Q: What does r2SCAN+rVV10 give for ScCl5 (P2/m, No. 10)?
A: The calculated direct gap Eg^dir is 2.66 eV.

Q: What does DFT-HSE06 give for BaCrSe3 (C222_1, No. 20)?
A: The calculated band gap Eg is 0.0 eV.

Q: What does DFT-r2SCAN give for Rh2Se3 (Pbcn, No. 60)?
A: The average atomic basin volume of rhodium from Bader analysis is 15.7 Å^3 and the average atomic basin volume of selenium from Bader analysis is 20.1 Å^3.

Q: What does r2SCAN+rVV10 give for Y6AlBi2 (P-62m, No. 189)?
A: The net magnetic moment μ is 0.7 Bohr magnetons per atom.

Task: estimate the r2SCAN+rVV10 result for CsTl3Se2 (C2/m, No. 12).
Answer: zz component of the Cs electric-field-gradient tensor in its principal axis system -3.18 ×10²¹ V/m², (Vxx − Vyy)/Vzz at the Cs site 0.09, abs(CQ) for Cs 0.264 MHz and maximum cesium nuclear quadrupole resonance (NQR) frequency 0.057 MHz

Q: What does DFT-r2SCAN give for MnCo5 (Cmmm, No. 65)?
A: The imaginary part of the dielectric constant due to interband transitions at 0.5 eV is 40, the imaginary part of the dielectric constant due to interband transitions at 0.75 eV is 30, the imaginary part of the dielectric constant due to interband transitions at 1 eV is 30, the imaginary part of the dielectric constant due to interband transitions at 1.25 eV is 30, the imaginary part of the dielectric constant due to interband transitions at 1.5 eV is 28 and the imaginary part of the dielectric constant due to interband transitions at 2 eV is 21.

Task: estimate the r2SCAN+U result for FeAl2O4 (Imma, No. 74).
Answer: ΔE to next VB (same spin) 0.00 eV

Q: What does DFT-r2SCAN give for MgNi (P6_3/mmc, No. 194)?
A: The imaginary part of the dielectric constant due to interband transitions at 3 eV is 12 and the imaginary part of the dielectric constant due to interband transitions at 5 eV is 4.3.

Q: What does r2SCAN+rVV10 give for Cs3Rb4NaCl8 (R-3m, No. 166)?
A: The Na–Cl nearest-neighbor distance is 3.13 Å, the Rb–Cl nearest-neighbor distance is 3.23 Å and the Cs–Cl nearest-neighbor distance is 3.38 Å.

Q: What does DFT-HSE06 give for Rb2CdU2Te6 (C2/m, No. 12)?
A: The calculated direct gap Eg^dir is 1.89 eV.

Task: estimate the DFT-r2SCAN result for Lu4Rh7Ge6 (Im-3m).
Answer: intraband plasma frequency 2.86 eV, rms electron group velocity at EF 3.42 ×10⁵ m/s and figure of merit ρ0λ 22.5 ×10⁻¹⁶ Ω m²

Task: estimate the DFT-r2SCAN result for ScNiGa (Pnma, No. 62).
Answer: width of the photon-energy range with hyperbolic dispersion 0.00 eV and average interband ε₂ between 800 and 2500 nm 33